Simulation summary

1. homogeneous gas-phase protolytic reaction between WCl₅I and HI producing WCl₄I₂ and HCl: ωB97X-D3(BJ) S(TS) − S(separated reactants) at 298 K and 1 bar on the singlet spin surface -148.7 J/(mol K), ZPE contribution to ΔH‡ relative to the separated reactants on the singlet surface 0.5 kJ mol⁻¹
2. Ge vacancy with added 4 H near the interface of pseudomorphic Si0.5Ge0.5 on Si(001), 3.5 angstroms inside the Si₀.₅Ge₀.₅ from interface 1: HSE06 hybrid DFT (remark: one site in one model; not checked against measurements) binding energy (positive if bound) relative to 4 separate atoms of interstitial H 8.1 Å into the Si0.5Ge0.5 (Fermi level at mid-gap of Si0.5Ge0.5) 7.71 eV, binding energy (positive if bound) relative to 4 separate atoms of interstitial H 8.1 Å into the Si0.5Ge0.5 (Fermi level at the CBM of Si0.5Ge0.5) 5.55 eV
3. H-covered 3C-SiC(001)-2×1, reaction CH4(g) + H* → CH3* + H2(g) (exchange with a surface group; the two bonds swap partners) at a surface Si atom, 1.52 nm² cell: r2SCAN+rVV10 change in activation energy on including ZPE, with the adsorbed state as the initial state -0.07 eV, zero-point vibrational contribution to the energy of the activated complex, relative to the separated reactants -0.05 eV, ZPE contribution to the adsorption energy of the precursor state before reaction 0.02 eV, ZPE correction to the reaction energy, separated reactants → separated products -0.16 eV
4. wurtzite AlN with Mg on 25% of the cation sites and Ge on 25% of the cation sites, stress-free, one quasi-random Al24Mg12Ge12N48 cell, uniform polarization reversal through the layered hexagonal structure: r2SCAN meta-GGA (remark: not checked against measurements) ferroelectric switching barrier 276.1 meV per formula unit, energy of the switched state referenced to the as-built state, dopants staying on the same sites 13.6 meV per formula unit, switched charge density along c divided by two (Ps) 130.3 μC/cm²
5. germanium, Bi-H pair (Bi_Ge–Hᵢ), at the measured lattice, charge 0, C3v symmetry, local vibrational mode: the highest of 2, mainly a stretch of Ge-H: r2SCAN meta-GGA (remark: the cell may be too small) harmonic frequency shift on replacing the defect's hydrogen with deuterium -525.5 cm⁻¹, harmonic isotopic frequency ratio ω_H/ωD (D substituted for the H atom of the defect) 1.407
6. reaction Hf(N(CH3)2)3Cp(g) + 2 SiH3Cl(g) → HfSi(s) + SiCl2(g) + 4 C2H4(g) + 3 HCN(g) + 5 H2(g): RPBE//rev-vdW-DF2 (remark: this method missed its lab check, putting depositions too far uphill) ΔE_elec of reaction 7.62 eV, reaction free energy at 200 °C with each gas at 1 bar -0.25 eV, reaction free energy at 300 °C with each gas at 1 bar -1.67 eV, reaction free energy at 400 °C with each gas at 1 bar -3.09 eV
7. conversion of SiH₄* and Br* into SiH₃* and HBr* over the silicon-terminated (101̄1) facet of hexagonal MoSi₂: harmonic transition-state theory on rev-vdW-DF2 (remark: this method missed its lab check on barriers) log10 of the reverse rate constant in s⁻¹ at 300 °C, per site at unit coverages 3.1
8. β-Si₃N₄(101̄0) with respective NH₂ and NH surface densities of 4.5 and 4.5 nm⁻², reaction N-H* + WF6 → N-WF5* + HF (first ligand exchange), periodic cell with a 1.32 nm² cross section: HSE06-D3(BJ)//r2SCAN+rVV10 (remark: not checked against measurements; includes a rearrangement of the surface; other bonds change too) adsorption energy E_ads of the reactant (negative = exothermic) -1.24 eV
9. titanium disilicide in Cmcm, Ga interstitial: PBEsol on r2SCAN geometries (remark: not checked against measurements; it pushes an atom of Si off its site) E_sol(Ga) vs. bulk Ga 4.32 eV
10. the aqueous cleavage of the Sn-O bond of Sn(OH)3-OSn(OH)2CH3 (a cluster model of a tin-oxo resist) by HF, 3 further explicit waters, etchant at 1 mol/L, a path on which the metal first binds the new group: ωB97M-V/C-PCM//B3LYP-D4 (remark: this method missed its lab check; the metal has fewer neighbors than in many solids, so may react far more easily than its film; the metal may hold too few waters; ωB97M-V's barriers on metals are below measured ones; forms with a further bridge, which can be much lower, were left out) ΔG‡ at 25 °C (maximum rise in G from the reactants or any prior minimum) 37.0 kJ mol⁻¹, per-bond log10 TST rate (rate in s⁻¹) for 1 M etchant at T = 25 °C 6.3
11. amorphous In-Ga-Zn oxide (In:Ga:Zn = 1:4:1), O atom (neighbours Ga at 1.79 Å (which has 4 O), Zn at 1.93 Å (4 O), Zn at 1.95 Å (5 O)), defect-free, quenched sample 7, 1 eV broadening, energy scale calibrated to ZnO's measured peak: LAK with a full core hole on r2SCAN geometries (remark: not checked against measurements; a learned potential made the glass) X-ray absorption cross-section σ at O K-edge peak 1 of 4 0.92 Mb, O K-edge absorption cross section at the 2nd of 4 peaks 0.87 Mb, σ_peak (O K-edge XAS, peak 3 of 4) 0.48 Mb, O K-edge XAS intensity at the top of peak 4 of 4 (as a cross section) 0.43 Mb
12. BaTiO₃ in the perovskite structure with 2 Ca and 2 Zr substituting for Ba and Ti, respectively, per 8 f.u., one SQS realization, zero-stress geometry, s.g. Cm: DD-PBE0 on r2SCAN+rVV10 geometries (remark: not checked against measurements; its symmetry isn't settled) computed Eg 4.10 eV
13. Ca-doped wurtzite ZnO with Ca on 25% of cation sites, (0001) layer biaxially strained by -2%, one Zn₃₆Ca₁₂O₄₈ quasirandom cell, no configurational averaging: r2SCAN+rVV10 effective coordination number of Zn 4.0, mean bond length at Zn sites 1.968 Å, effective coordination number of Ca 4.0, mean bond length at Ca sites 2.207 Å, effective coordination number of O 3.7, mean bond length at O sites 2.001 Å
14. magnesium oxide, Ti-vacancy pair (Ti_Mg–V_O), charge 0, spin 1, about C4v symmetry, nucleus: O with 5 Mg at 2.08 to 2.12 Å and 1 Ti at 2.14 Å, 2.14 Å from the atom with the most spin, mean of 4 alike: PBEsol on HSE06 geometries isotropic part of the ¹⁷O hyperfine tensor 0.20 MHz, uniaxial hyperfine constant b of the oxygen-17 nucleus (A∥ = a + 2b) -2.79 MHz, ¹⁷O quadrupole coupling constant 0.84 MHz, site spin magnetisation (Voronoi-cell integration) 0.042 electrons
15. amorphous In-Zn mixed oxide with a molar In-to-Zn ratio of 2:1, O atom (bonded to 2 In and 2 Zn; 3.21 Å from the defect) at an O vacancy holding one H (charge -1; as H on metal; the missing O was bonded to 3 In; nearest metals In at 1.9 Å, In at 2.0 Å, In at 2.7 Å, Zn at 3.0 Å and Zn at 3.1 Å): r2SCAN meta-GGA (remark: such values missed their lab check; a learned potential made the glass; it may ionize in a larger cell; metals trap two of the electrons, and in HSE06 such forms are almost never as stable as charge +1) ¹⁷O quadrupolar coupling constant C_Q -3.04 MHz, quadrupolar asymmetry 0.58
16. amorphous Ga-Zn mixed oxide with a molar Ga-to-Zn ratio of 1:5, O atom (bonded to 1 Ga and 3 Zn; 3.36 Å from the defect) (the lower in coupling of 2 such) at an O vacancy (charge +2; the missing O was bonded to 2 Ga and 1 Zn; nearest metals Ga at 1.9 Å, Zn at 2.2 Å, Zn at 3.3 Å, Zn at 3.5 Å and Zn at 3.5 Å): r2SCAN meta-GGA (remark: such values missed their lab check; a learned potential made the glass; includes a lasting rearrangement of the glass) ¹⁷O quadrupolar coupling constant C_Q -3.64 MHz, quadrupolar asymmetry 0.48
17. α-cristobalite SiO2(101) with 4.9 single silanols per nm², Cl atom (bonded to Sn; accepting an H bond from O; one of 2 alike) of intact adsorbed SnCl2, coverage 0.61 per nm²: r2SCAN ΔSCF on r2SCAN+rVV10 geometries (remark: its lab check passed, but had no case like this) EB(Cl 2p3/2) (adsorbate-free surface E_vac = 0, calibrated to one experimental line) 204.38 eV
18. elementary step *CH₂NH₂ → *CHNH₂ + *H on the Ni/Si-terminated (010) facet of NiSi in the cell setting with b < a < c: rev-vdW-DF2 TS C···H distance (bond cleavage) 1.67 Å, ν_imag of the transition state (magnitude, slab frozen) 702 cm⁻¹, Q_ads^TS (Bader, net) -0.76 e, ZPE correction to the forward barrier -0.19 eV
19. third transition state in the aqueous cleavage of the Si-O bond of Si(OSiH3)2(O⁻)-OSiH3 (a cluster model of SiO2 in an alkali) by acid hydrolysis with H3O⁺, 3 further explicit waters, etchant at 1 mol/L, associative path; at this point: H transfer: B3LYP-D4/C-PCM r(Si–O_leaving) 1.854 Å, magnitude of the unstable-mode frequency 540 cm⁻¹
20. O on N's site with added H near the interface of pseudomorphic Al0.25Ga0.75N on GaN(0001), 3.4 Å into the Al0.25Ga0.75N from interface 1, the Ga face, (0001), of GaN against Al0.25Ga0.75N: TASK (remark: one site in one model; a metastable level in HSE06; the same calculation in HSE06 missed its lab check) ε(+1/0) − E_VBM, GaN 0.90 eV
21. zinc oxide, Ag-N pair (Ag_Zn–N_O), charge -1, spin 1/2, about C3v symmetry, nucleus: O with 4 Zn at 1.95 to 2.02 Å, 3.08 Å from the atom with the most spin, mean of 3 alike: HSE06 hybrid DFT smallest-magnitude principal value of the ¹⁷O hyperfine tensor -7.49 MHz, intermediate-magnitude principal value of the ¹⁷O hyperfine tensor -7.57 MHz, ¹⁷O principal hyperfine coupling constant (largest in magnitude) -16.5 MHz, core-polarization contribution to the ¹⁷O isotropic hyperfine coupling constant 2.22 MHz
22. silicon carbodiimide nitride in Aea2, In-on-C substitution: r2SCAN meta-GGA local magnetic moment on the In atom in charge state +2, within its PAW sphere -0.01 μ_B, local magnetic moment on the In atom in charge state -2, within its PAW sphere 0.26 μ_B
23. W(NtBu)2(NMe2)2 adsorbed on Si(100)-(2×1), with one NH2 and one H on each dimer, and every NH2 on the same side of the row, associative (non-dissociative) adsorption at 0.42 nm⁻²: r2SCAN+rVV10 (remark: not checked against measurements) Ead (negative values indicate attraction to the surface) -0.80 eV
24. the product complex of the gas-phase abstraction Ir(acac)3 + OH → Ir(CH3C(O)CHC(CH2)O)(acac)2 + H2O, doublet; acac: acetylacetonate: ωB97X-D3(BJ) entropy difference ΔS vs. free reactants (298 K, 1 bar) -114.6 J/(mol K), sum of Hirshfeld atomic charges Σq over the fragment from reactant 1 0.24 e, integrated spin density on the atoms of reactant 1 1.00
25. fluorinated α-Al2O3(0001), with 15.3 F per nm², ligand transfer F* + Al(CH3)3 → CH3* + AlF(CH3)2, which hands CH3 to a top Al atom (originally bonded to 3 O and 3 F; already with 1 CH3 in place of as many F), 1.37 nm² cell: r2SCAN+rVV10 (remark: not checked against measurements) E_ads before reaction (negative = bound) -0.45 eV, ΔE (separated reactants → separated products, most stable surface structure found) 1.13 eV
26. Zr substituting for Rh at the Σ5 (310)[001] symmetric tilt grain boundary in RhAl with the CsCl structure, areal solute density 1/0.84 nm⁻²: RPBE (remark: not checked against measurements) minimum segregation energy over all sites, relative to a substitutional site in bulk RhAl (negative if bound) -2.36 eV
27. gaseous Ti(NH2)(NMe2)2, name: amidobis(dimethylamido)titanium: binary-encounter-Bethe (BEB) theory on Hartree-Fock orbitals with an ωB97M-V threshold (remark: not checked against measurements) Maxwellian electron-impact ionization rate coefficient at Te = 2 eV 9.7e-16 m³/s, Maxwellian electron-impact ionization rate coefficient at Te = 3 eV 5.7e-15 m³/s
28. Al–O cleavage of [Al(OH)₃-OSi(OH)₃]⁻(aq) by HF₂⁻(aq) (Al silicate cluster model), 3 additional explicit H₂O, etchant at 1 mol L⁻¹, path starting with binding of the new group at the metal center: r2SCAN-D4/SMD//B3LYP-D4 (remark: this method missed its lab check; continuum solvation is poor at so high a charge; includes the metal's uptake of water; the metal may hold too few waters; forms with a further bridge, which can be much lower, were left out) Gibbs free energy difference ΔG at 25 °C of transition state 1 (Al-F formation accompanied by H transfer) with respect to the sum of the isolated reactants 17.1 kJ mol⁻¹, Gibbs energy at 25 °C of the second transition state, where the aluminum–fluorine bond forms, referenced to infinitely separated reactants -22.5 kJ mol⁻¹
29. hydroxylated β-Ga₂O₃(010), with 5.8 terminal OH and 5.8 bridging OH per nm², reaction O-H* + SiCl4 → O-SiCl3* + HCl (first ligand exchange), periodic cell with a 1.37 nm² cross section: transition-state theory on r2SCAN+rVV10 (remark: this method missed its lab check on barriers; a higher saddle may lie on the way) log10(r/s⁻¹) per free site from the gas at 1 Torr and 200 °C 3.8, log10(r/s⁻¹) per free site from the gas at 1 Torr and 300 °C 3.3, log10(r/s⁻¹) per free site from the gas at 1 Torr and 400 °C 3.0
30. the aqueous equilibrium [Hg(C2H7NO)(H2O)3]²⁺ ⇌ [Hg(C2H7NO)(OH)]⁺ + 2 H2O + H⁺, ligand, in any protonation state: ethanolamine: ωB97M-V/SMD//B3LYP-D4 with 12 explicit outer waters (remark: this method missed its lab check; the method's mean absolute error on like measurements is 1.6 log units) ionisation constant pKa at 25 °C 3.5, standard Gibbs free energy of reaction at 25 °C 19.9 kJ mol⁻¹
31. zinc-blende boron nitride, N-on-B antisite, μ_tot(q = -1) = 1 μB, μ_tot(q = -2) = 0 μB, q = -1 in a metastable atomic configuration: HSE06 + one-dimensional multiphonon theory (remark: such values missed their lab check badly, and real capture can be far faster) electron capture cross-section σn at 300 K via direct multiphonon emission, defect charge q = -1 before capture 7.6e-19 cm², electron capture cross-section σn at 150 K via direct multiphonon emission, defect charge q = -1 before capture 1.2e-19 cm², electron capture cross-section σn at 450 K via direct multiphonon emission, defect charge q = -1 before capture 1.7e-18 cm², nonradiative electron capture coefficient at 300 K, direct multiphonon emission, for a center initially in charge state -1 1.4e-11 cm³/s, Ea of the electron capture cross section around 300 K, defect initially in charge state -1 0.06 eV
32. trigonal yttrium oxyfluoride, Re-on-Y substitution: r2SCAN meta-GGA (remark: this charge state isn't settled) Bader charge of the Re atom in charge state +1 2.24 e